Task: estimate the DFT (LDA) result for 2H-niobium disulphide (#194).
Answer: computed energy band gap 0.00 eV
In experiments on it, the band gap is 0 eV (2H, a metal, no gap).

Task: estimate the GAM result for ScRhNi2 (P4/mmm).
Answer: computed energy band gap 0.00 eV

Q: What does DFT (PBEsol) give for MgCd2ZnTe4 (Pmm2) (remark: doubtful)?
A: The mean clamped-ion dielectric constant is 7.936 and the n∞ (orientational average) is 2.817.

Q: What does r2SCAN-L give for CdCu2GeTeSe3 (#8)?
A: The formation energy per atom is -0.33 eV/atom.

Q: What does DFT (r2SCAN) give for BaCa3Si8 (#155)?
A: The volume is 22.5 A^3/atom.

Task: estimate the hybrid DFT (HSE06) result for TiMnSn2O8 (Immm).
Answer: highest spin moment of any atom 2.986 Bohr magnetons

Q: What does hybrid DFT (HSE06) give for Ga6P3As2Sb (Pmm2)?
A: The computed Eg^dir is 1.413 eV.

Task: estimate the PET-OMAD-S (machine-learned potential) result for TaV2N3 (R32) (remark: without LO-TO splitting).
Answer: maximum zone-center phonon frequency (no LO-TO splitting) 655 cm^-1

Task: estimate the SOGGA result for TiIr3O8 (#148).
Answer: D(E) averaged from about 0.4 eV below to about 0.4 eV above EF 0.446 states/eV per atom

Task: estimate the DFT (r2SCAN) result for MgZnSe2 (#160) (under biaxial strain of -1.5% in the (0001) plane).
Answer: strain perpendicular to the (0001) plane 1.056 %

Task: estimate the DFT (PBEsol) result for KGaGeBrCl5 (#1).
Answer: lowest Γ-point phonon frequency excluding acoustic modes (imaginary reported as negative) 31.65 cm^-1, mean clamped-ion dielectric constant 3.399 and n∞ (orientational average) 1.844

Task: estimate the PET-MAD-S 1.6 (machine-learned potential) result for RaNiBr6 (#166) (in the RaPdBr6 lattice) (remark: without LO-TO splitting).
Answer: maximum zone-center phonon frequency (no LO-TO splitting) 254 cm^-1